Within RPBE//r2SCAN+rVV10, the reaction AlHMe2 → C2H6Al* + H* (by C-H scission, with the H going to the surface's N; AlHMe2 = hydridodimethylaluminium) on clean TiN(100) surface (simulation cell cross-section 1.16 nm²) (remark: r2SCAN+rVV10 missed its lab check on barriers) is found to have an Ea from the adsorbed state of 1.67 eV and an energy of the transition state with respect to the separated reactants of 0.50 eV.
The reaction aniline → NHPh* + H* (by N-H scission) on monoclinic HfO2(-111) hydroxylated to 2.3 OH/nm² at terminal sites and 2.3 OH/nm² at bridging sites (simulation cell cross-section 1.31 nm²) was studied in r2SCAN+rVV10 (remark: this method missed its lab check on barriers; the adsorbed and transition states count from slightly different forms of the surface; the reference surface relaxed to a lower form; the surface rearranged as it relaxed), where its Ea from the adsorbed state equals 0.93 eV.
Within ωB97M-V//r2SCAN+rVV10, the reaction Ru(CO)3(tmm·H)* + H2 → RuH(CO)3(tmm·H)* + H* (with that H on an atom that held the fragment) on a-SiO2 (4.1 OH/nm²) after the reaction O-H* + Ru(tmm)(CO)3 → O-Ru(CO)3(tmm·H)* (simulation cell cross-section 1.45 nm²) (remark: not checked against measurements; one patch of a glass that a learned potential made; the slab has a lower form) is found to have an Ea from the adsorbed state of 1.32 eV and an energy of the transition state with respect to the separated reactants of 1.21 eV.
The reaction GeH4 → GeH3* + H* (with the H going to the surface's N, opening one of the surface's Si-N bonds) on a-Si3N4 with 4.3 NH2/nm² and 4.3 NH/nm² (simulation cell cross-section 1.16 nm²) was studied in ωB97M-V//r2SCAN+rVV10 (remark: r2SCAN+rVV10 missed its lab check on barriers; its edge-sharing tetrahedra may be unusually reactive; one patch of a glass that a learned potential made; the slab has a lower form), where its Ea from the adsorbed state equals 1.25 eV and its energy of the transition state with respect to the separated reactants equals 0.86 eV.